Within GGA-PBEsol, rhombohedral BiAlO3 (R3c) ((10-10)-plane biaxial strain: +1%) (remark: doubtful) is found to have a directionally averaged hole effective mass (harmonic mean) of 1.735 mₑ.
LaCoGe (P4/nmm) (spins alternating (110) planes) was studied in GGA-PBEsol, where its average DOS within approximately ±0.4 eV of the Fermi level equals 0.814 states/eV per atom, its maximum site-projected spin moment equals 0.416 μ_B and its relative energy (reference: run with ferromagnetic initial moments) equals 10.84 meV per Co atom.